Simulation summary

TaW, film with its surfaces parallel to the (010) planes, approximately 12 Å thick, {110} in cubic notation, with titanium replacing the outermost tantalum by GGA-PBE → magnetic moment 0.0 μB per atom
Ti2CrN3(110) surface in #139, 8.4 Å thick by GGA-PBE → magnetic moment 0.4 μB per atom